Calculated properties

crystal & symmetry & functional & remark & net magnetic moment μ [μ_B/atom] \\
\hline
Gd$_2$NiCu$_3$ intermetallic & Pmc2$_1$ & DFT-PBE & - & 2.4 \\
Cs2BaSrBi2 & Pmn21 & r2SCAN+rVV10 & - & 0.0 \\
Gd2MnFe3 & R-3m & DFT-r2SCAN & - & 0.9 \\
CdSiP$_2$ chalcopyrite & - & DFT-HSE06 & - & 0.0 \\
dysprosium metaborate & C2 & r2SCAN+rVV10 & 4f moments left out & 0.0 \\
cesium lanthanum oxide CsLaO$_2$ & P6$_3$/mmc & r2SCAN+rVV10 & - & 0.0 \\
BaPb$_2$Bi intermetallic & R$\bar{3}$m & DFT-r2SCAN & - & 0.0 \\
Cs$_3$Bi intermetallic & Cmcm & DFT-PBE & - & 0.0 \\
LiGdCuBr5 & I-4 & r2SCAN+rVV10 & - & 0.0 \\
magnesium beryllium nitride MgBe$_2$N$_2$ & P$\bar{3}$m1 & DFT-PBE & - & 0.0 \\
calcium iron titanium oxide Ca$_4$Fe$_2$Ti$_2$O$_{11}$ & Cc & r2SCAN+U & - & 0.0 \\
LiGdGa & P-62m & DFT-r2SCAN & - & 0.0 \\
Th3P4-type Hf$_3$N$_4$ & - & DFT-PBE & - & 0.0 \\
antifluorite Li2Se & Fm-3m & r2SCANh & - & 0.0 \\
LiBO2 & Pna21 & DFT-PBE & - & 0.0 \\
KLuF4 & Cmcm & DFT-r2SCAN & - & 0.0 \\
Cu$_2$GaTe$_2$I & I$\bar{4}$m2 & r2SCAN+rVV10 & - & 0.0 \\
KV4O10 & C2/m & r2SCAN+U & the magnetic order is undecided & 0.1 \\
Au$_3$Al$_4$ intermetallic & I4/mmm & DFT-r2SCAN & - & 0.0 \\
RbBeAs & C2/m & r2SCAN+rVV10 & - & 0.0 \\
paracostibite CoSbS & - & DFT-r2SCAN & - & 0.0 \\
potassium copper selenide KCuSe & P6$_3$/mmc & optB86b-vdW & - & 0.0 \\
La2MgNiO6 & P21/c & DFT-PBE & - & 0.0 \\
potassium ruthenium fluoride KRuF$_5$ & C2/m & DFT-r2SCAN & - & 0.0 \\
potassium titanium tantalum oxide K$_4$Ti$_2$Ta$_2$O$_{11}$ & R$\bar{3}$m & r2SCAN+U & - & 0.0 \\
palladium boride Pd$_3$B & Pnma & DFT-r2SCAN & - & 0.0 \\
strontium copper oxide SrCuO$_3$ & Pm$\bar{3}$m & DFT-r2SCAN & the magnetic order is undecided & 0.1 \\
sodium manganese vanadium selenide NaMnV$_2$Se$_4$ & R$\bar{3}$m & DFT-r2SCAN & - & 0.0 \\
Ti$_2$V$_3$C$_3$N$_2$ & I4/mmm & DFT-r2SCAN & - & 0.0 \\
Cd2Fe2O5 & Ima2 & r2SCAN+rVV10 & - & 0.0 \\
MnCuAl2 & P4/mmm & DFT-r2SCAN & - & 0.0 \\
Dy$_2$CI$_2$ & P$\bar{3}$m1 & DFT-PBE & 4f moments left out & 0.0 \\